Simulation summary

## Mn2Ir2Al (I4/mmm), (105) slab
DFT (r2SCAN) results
E_vac − EF: 4.6 eV

## Mn2RuO6 (P42/mnm), (110) slab
DFT (r2SCAN) results
E_vac − EF: 6.5 eV

## Mn2CuZn (P4mm), (110) slab
DFT (r2SCAN) results
E_vac − EF: 4.5 eV

## MnAl12 (Im-3), (111) surface
DFT (r2SCAN) results
E_vac − EF: 4.3 eV

## ZnVN2 (Pna21), (120) surface
DFT (r2SCAN) results
E_vac − EF: 3.9 eV

## Ru2O5 (C2/c), (20-1) slab
DFT (r2SCAN) results
E_vac − EF: 6.5 eV

## MnFeB (P63mc), (21-30) surface, no spin
DFT (PBEsol) results
E_vac − EF: 4.7 eV

## PdTe4 (Pmna), (010) slab
r2SCAN+rVV10 results
E_vac − EF: 5.0 eV